Simulation summary

Li₄MnIrO₆ in C2 by r²SCAN+U => E_f -1.89 eV/atom